Simulation summary

r²SCAN+D3(BJ) predicts that Cl2Mg2Se (#164) has a volume of 21.3 Å³/atom.
HSE06 predicts that NiCu2Al (F-43m) has a bulk modulus of 150 GPa.